Simulation summary

Q: What does r²SCAN+SOC give for Pb2O3 (space group Cmcm)?
A: The valence spin splitting is 0.00 meV, the valence spin splitting coefficient α is 0.00 eV Å, the conduction spin splitting is 0.00 meV and the conduction spin splitting coefficient α is 0.00 eV Å.